First-principles data

At the HSE06 level, the iron aluminum silicide Fe3Al3Si (R-3m) shows a D(E) averaged from about 0.2 eV below to about 0.2 eV above EF of 0.230 states/eV per atom, a Voigt–Reuss–Hill shear modulus of 129.5 GPa, a Hill Young's modulus EH of 316.2 GPa, an elastic stiffness coefficient c11 of 371.0 GPa, an elastic stiffness coefficient c12 of 108.9 GPa and an elastic stiffness coefficient c13 of 99.82 GPa.
At the PBEsol level, PdIn intermetallic (Pm-3m) shows a D(E) averaged from about 0.2 eV below to about 0.2 eV above EF of 0.343 states/eV per atom and a mean Fermi speed of 10.10 10⁵ m/s.
At the r2SCAN level, the zirconium niobium silicide Zr2NbSi2 (P4/mbm) (-3.6% axial strain in the [110] direction) shows a cell parameter a of 6.785 Å, a lattice constant c of 3.795 Å, a ρ_calc of 6.308 g/cm3, a mean nearest-neighbour (NN) spacing of 2.565 Å, a minimum first-shell distance around Zr of 2.665 Å and a longest center-to-vertex distance in the Zr coordination polyhedron of 2.826 Å.
At the r2SCAN level, CrNi6Sn intermetallic (P4/mmm) (under uniaxial strain of +2% in the [001] direction, other dimensions fixed) shows a net magnetization of 0.26 μB per atom.
At the HSE06 level, TiMo2Si3Ge3 (C2) shows a computed VBM–CBM gap of 0.00 eV.
At the PBEsol level, W2Ru5Cu intermetallic (Amm2) shows a lowest optical phonon frequency at Γ (imaginary shown as negative) of 99.98 cm^-1.
At the r2SCAN level, Ag3CuRu2 intermetallic (Amm2) (biaxially strained by +1.5% in the (001) plane, cell otherwise fixed) shows a D(E) averaged from about 0.2 eV below to about 0.2 eV above EF of 0.641 states/eV per atom, a near-EF spin polarization of -51.90 %, a maximum local spin moment of 1.900 μB, a ΔE vs. the undeformed cell of 6.782 meV per atom and a mean biaxial stress (tension positive) of 4.635 GPa.
According to PET-OMat-S (machine-learned potential), the niobium sulfide Nb9S8 (P1) has a volume of 18.5 Å³ per atom.
According to r²SCAN+rVV10, SiSSe (Ima2) has a volume of 26.3 Å³ per atom.
At the BEEF-vdW level, the cadmium copper sulfide CdCu4S5 (I-4) shows a formation energy from the elements of -0.27 eV/atom.
According to PET-OMat-S (machine-learned potential), MoCu8 intermetallic (I4/mmm) has a lowest optical phonon frequency at Γ (imaginary shown as negative) of -65.56 cm^-1.
According to r²SCAN+D3(BJ), C4H6N2O4 (P-1) (at 1 GPa) (remark: doubtful) has a hole effective mass mh* harmonically averaged over directions of 3.195 m_e.